- ordered GaAs0.2Sb0.8 (I-4m2), (100) face, d_slab = 8.7 Å: PBE calculated minimum vertical band gap 0.404 eV [lab value: bulk GaAs0.2Sb0.8 (alloy, F-43m): band gap = 0.68 eV (polycrystal, 300 K, optical)]
- YbBiSb (Amm2), (010) face, d_slab = 9.1 Å: MACE-MPA-0 (machine-learned potential) surface energy 0.6 J/m^2
- Zn3S2Se (Imm2), (010) face, d_slab = 11.6 Å: GLLB-SC calculated energy gap 3.5 eV
- Ba2SbVO6 (Pm): PBEsol density of states within about 0.4 eV of the Fermi energy 0.158 states/eV per atom, spin polarization around the Fermi energy 56.99 %, maximum local spin moment 0.379 μ_B
- Ti4NbN5 (R-3m), neutral niobium-on-titanium antisite defect (site 2 of 2), 40-atom host supercell, chemical potentials taken from the elemental phases: PET-OMat-S (machine-learned potential) formation energy E_f 1.6 eV
- Pd, (311) face, d_slab = 10.5 Å: PET-OMAD-S (machine-learned potential) surface energy 1.8 J/m^2 [lab value: Pd (fcc, Fm-3m): mean surface energy = 2.1 J/m²]
- BaSrBi (I4/mmm): PBEsol (remark: without LO-TO splitting) maximum zone-center phonon frequency (no LO-TO splitting) 111 cm^-1
- Al2PAs (R3m), under +4.5% of biaxial strain in the (0001) plane ({111} on the underlying cubic axes): PBEsol lattice parameter a 4.119 angstrom, c 18.87 angstrom
- ordered Sc0.5In0.5N (C2/m): optB88-vdW (remark: doubtful: it includes the strain energy of another functional's geometry) formation energy per atom -0.9 eV/atom
- monoclinic Co3Se4, (001) face, d_slab = 10.6 Å: LDA D(EF) 0.971 states/eV per atom, maximum local spin moment 0.006 μ_B
- GeSiO4 (Cmmm), (100) surface, 6.1 Å film: SCAN VBM depth below vacuum 8.6 eV
- AuCu3Sn4 (P-3m1): PBE formation energy per atom -0.1 eV/atom
- YSn3 (Pm-3m): PBEsol+SOC average vF 6.799 10⁵ m/s
- Ba2Ni5Ge4 (C2/m), (100) surface, 16.2 Å film: r2SCAN calculated energy gap 0.0 eV
- TiSiC2 (P3m1), (11-20) face, d_slab = 4.9 Å: HSE03 EA 3.5 eV
- Na2Zn2S3 (P2_1/c), magnesium-on-sodium substitution, site fraction 1/8: PBEsol lattice parameter a 6.918 angstrom, b 7.018 angstrom, c 6.937 angstrom, ⟨dNN⟩ (dopant site, 3-fold coordination) 2.471 angstrom, lattice volume change on a per-atom basis 0.282 %